Computed values

formula & case & theory & remark & C$_{11}$ (2D, monolayer) [N/m] & C$_{12}$ (2D, monolayer) [N/m] \\
\hline
antiparallel bilayer of CdI$_{2}$-structured PbBr$_{2}$ translating from AbC AcB to AbC BaC stacking & stacking sequence read from the bottom up, capital letters denote anions & r2SCAN+rVV10 & not checked against measurements & 15.8 & 3.8 \\
antiparallel bilayer of CdI$_{2}$-structured ZnCl$_{2}$ translating from AbC AcB to AbC BaC stacking & stacking sequence read from the bottom up, capital letters denote anions & DFT-LDA & not checked against measurements & 50.1 & 17.7 \\